Simulation summary

1. Hf2SiGeO8 in Cm: MACE-MPA-0+D3(BJ) (machine-learned potential) (remark: doubtful: the cell and its end members may not have kept one structure) excess enthalpy over a mechanical mixture of Ima2 HfSiO4 and Ima2 HfGeO4 1.235 meV per atom